Formula; Symmetry; Theory; Electron DOS effective mass [m₀]; Effective conduction band density of states (300 K) [cm^-3]; CB1–CB2 separation [eV]; Hole effective mass [m₀]; Density of states effective mass of holes [m₀]; Valence band effective density of states Nv at room temperature [cm^-3]
YHO; R-3m; DFT (r2SCAN); 2.7; 1.1e+20; 0.51; 1.3; 4.5; 2.4e+20